Computed values

Q: What does AM05 give for the (010) surface of LaPdCuSn2 (P21/m) (6.7 Å film)?
A: The DOS within ~0.2 eV of EF is 0.792 states/eV per atom.

Task: estimate the r²SCAN+rVV10 result for tetragonal Hf5Co4Pd (P4/mmm, tetragonal).
Answer: DOS within ~0.2 eV of EF 0.569 states/eV per atom, electron spin polarization in an energy window around EF 33.67 % and largest local spin magnetic moment μ_spin 1.491 μ_B

Task: estimate the DFT (PBEsol) result for the (1 1 0) face of tetragonal MoRh2Al (P4/mmm, tetragonal) (6.0 Å slab).
Answer: DOS within ~0.2 eV of EF 0.928 states/eV per atom

Task: estimate the DFT (PBEsol) result for the (0 1 0) face of orthorhombic Hf5C4N (Immm, orthorhombic) (4.6 Å slab).
Answer: DOS within ~0.2 eV of EF 0.263 states/eV per atom